{"formula": "Na₂YBiTe₂Se₂", "sg": "P2/m", "xc": "r²SCAN", "ΔEf [eV/atom]": -1.3}